{"compound": "GeRu2Ti", "space_group": "P4/mmm, tetragonal", "method": "r2SCAN", "volume [Å³ per atom]": 13.8}